First-principles data

Compound	Space group	Method	Theoretical band gap [eV]
KVF4	Pna21	HSE06 hybrid DFT	3.63
C30H44S4	P-1	HSE06 hybrid DFT	3.54